{"formula": "In2NaKBr4", "sg": "P2/m", "xc": "HSE06", "energy of formation [eV per atom]": -1.27}
{"formula": "SnInPd2", "sg": "P4/mmm", "xc": "LAK", "energy of formation [eV per atom]": -0.35}
{"formula": "Al3InPAs3", "sg": "P3m1", "xc": "PET-MAD-S 1.6 (machine-learned potential)", "energy of formation [eV per atom]": -0.54}
{"formula": "B3As2Sb", "sg": "Imm2", "xc": "HSE06", "remark": "doubtful: it includes the strain energy of another functional's geometry", "energy of formation [eV per atom]": 0.06}
{"formula": "NbPdS2", "sg": "R-3m", "xc": "r2SCAN", "energy of formation [eV per atom]": -0.87}
{"formula": "Sc2AsPSe8", "sg": "C2", "xc": "vdW-DF3-opt2", "energy of formation [eV per atom]": -0.61}
{"formula": "Ca3HfZr2Bi6", "sg": "C2/m", "xc": "LDA", "remark": "doubtful: it includes the strain energy of another functional's geometry", "energy of formation [eV per atom]": -0.57}
{"formula": "TiLi2Cs2Te4", "sg": "C222", "xc": "HSE06", "remark": "doubtful: it includes the strain energy of another functional's geometry", "energy of formation [eV per atom]": -1.15}
{"formula": "Bi4Se3O4", "sg": "Amm2", "xc": "HSE06", "energy of formation [eV per atom]": -0.77}
{"formula": "Ba3SSe2", "sg": "C2/c", "xc": "PET-OMAD-S (machine-learned potential)", "energy of formation [eV per atom]": -2.05}
{"formula": "Y5Ge", "sg": "C2/m", "xc": "r2SCAN", "energy of formation [eV per atom]": -0.19}
{"formula": "Au3PdTa2", "sg": "P4mm", "xc": "PBEsol", "energy of formation [eV per atom]": -0.17}